Computed values

Ba2Ti3Se8 [C2/m] by DFT-r2SCAN → shortest distance between two atoms 2.501 Å